Calculated properties

PBE gives a (110) film of SiS2 (about 14 Å thick, with Se for the outermost S) a calculated minimum direct energy gap of 2.185 eV.

LDA gives a 2D sheet of MoSSe (P-3m1) (3-layer-thick film) a calculated minimum direct energy gap of 1.624 eV.

GLLB-SC predicts that a sheet of GeC (P63/mmc) (2 layers) has a calculated minimum direct energy gap of 2.581 eV.

HSE06 predicts that marcasite-type OsP2(010) (Pnnm) (8.8 Å slab) has a calculated minimum direct energy gap of 1.256 eV.

HSE06@PBE predicts that Ga2S2Te (I4_1md) has a calculated minimum direct energy gap of 2.918 eV.

PBE0@PBE gives a 2D sheet of GaIn3Se4 (Pm) (2-layer-thick film) a calculated minimum direct energy gap of 2.334 eV.

GLLB-SC gives a 2D sheet of Sn2S3Se (Cm) (2-layer-thick film) a calculated minimum direct energy gap of 1.923 eV.

HSE06 predicts that SnGeSTe(11-20) (R3m) (8.2 Å slab) has a calculated minimum direct energy gap of 1.212 eV.

HSE06@PBE predicts that Al2PSb(010) (Cm) (6.2 Å slab) (remark: doubtful: the step to a band edge, which was taken from another method's bands, may not hold here) has a calculated minimum direct energy gap of 0.792 eV.

r2SCAN+D3(BJ) predicts that a sheet of MoTeSe (C2/m) (1 layer) has a calculated minimum direct energy gap of 1.361 eV.

r2SCAN+D3(BJ)-ATM predicts that KF (Fm-3m) has a calculated minimum direct energy gap of 6.989 eV. When it is measured, the band gap is 10.9 eV (rocksalt, 80 K, direct, Γ15(3/2)-Γ1 interband threshold, optical absorption).

r2SCAN+D3(BJ) predicts that a sheet of BiSbSTe2 (R3m) (3 layers) (remark: doubtful: the gap is so narrow that the bands may be crossed or inverted) has a calculated minimum direct energy gap of 0.066 eV.